Computed values

1. MoO2Cl2 adsorbed on hydroxylated monoclinic ZrO2(-111), with 2.3 terminal OH, 2.3 bridging OH and 2.3 H2O per nm², coverage 0.75 per nm², intact: r²SCAN+rVV10 (remark: not checked against measurements; a bond of the surface opens) adsorption energy (negative if bound) -2.32 eV
2. amorphous In-Ga oxide (In:Ga = 3:1), O atom (bonded to 2 In and 2 Ga; 3.66 Å from the defect) at interstitial H (charge +1; as a hydroxyl; nearest metals Ga at 2.5 Å, In at 2.6 Å, In at 2.9 Å, In at 3.0 Å and In at 3.1 Å): DFT-r2SCAN (remark: such values missed their lab check; a learned potential made the glass) quadrupole coupling C_Q of ¹⁷O 2.04 MHz, field-gradient asymmetry η 0.64
3. Ir (Fm3̄m, no. 225), substitutional Zn on the Ir site at the 1/2⟨110⟩ 60° dislocation, dislocation with b = 1/2⟨110⟩ lying along ⟨110⟩ in the (111) slip plane, defect–image distance 8.1 Å along the line: DFT-PBEsol distance of its best site from the core's centre 3.6 Å
4. polar Pca2₁ phase of HfO₂ with 6.25 cat.% Y and compensating vacancies on 1.56% of O sites, lattice-matched to the polar phase's (001) plane under -1% biaxial strain, own minimum-energy orientation, cation disorder from a single Hf₃₀Y₂O₆₃ SQS: DFT-r2SCAN (remark: not checked against measurements) shortest edge of the pseudocubic cell 4.995 Å, middle edge of the pseudocubic cell 5.121 Å, longest edge of the pseudocubic cell 5.208 Å